First-principles data

ordered Cs₀.₅Li₀.₅ZnBr₃ in C2/c, no. 15 was studied in r2SCAN+rVV10, where its theoretical band gap Eg equals 4.18 eV.